Mg6S2Te3Se (Cm) by r2SCAN => wavenumber of the lowest-lying optical phonon at the Brillouin zone centre (negative if imaginary) 38.42 cm^-1, ⟨ε_∞⟩ 4.548, n_∞ (orientational average) 2.132
CdHgSTe (Cm), +1.2% [010]/[001] shear strain by optB88-vdW => ΔE vs. the undeformed cell 0.165 meV per atom, shear stress 0.144 GPa
CaPd2Ge2 (I4/mmm) by PBEsol => cell volume per atom 18.4 Å3/atom
Li2InBS4 (I-4) by HSE06+BSE => n(589 nm) with excitonic effects 2.474